{"formula": "monoclinic zirconia", "sg": "No. 14", "case": "Fe_i defect, charge +3, 3 unpaired electrons", "xc": "DFT-HSE06", "on-site force constant of Fe along the softest direction [eV/Å²]": 9.7, "on-site force constant of Fe along the intermediate principal axis [eV/Å²]": 37.9, "maximum principal value of the onsite force-constant tensor Φii of the iron atom [eV/Å²]": 39.3}
{"formula": "alpha-gallium oxide", "sg": "No. 167", "case": "Fe_Ga defect, charge +2, 3 unpaired electrons", "xc": "DFT-HSE06", "on-site force constant of Fe along the softest direction [eV/Å²]": 29.9, "on-site force constant of Fe along the intermediate principal axis [eV/Å²]": 32.0, "maximum principal value of the onsite force-constant tensor Φii of the iron atom [eV/Å²]": 32.0}
{"formula": "zinc-blende ZnSe", "sg": "No. 216", "case": "Fe_i defect, charge +1, 3 unpaired electrons", "xc": "DFT-HSE06", "on-site force constant of Fe along the softest direction [eV/Å²]": 2.6, "on-site force constant of Fe along the intermediate principal axis [eV/Å²]": 2.6, "maximum principal value of the onsite force-constant tensor Φii of the iron atom [eV/Å²]": 3.6}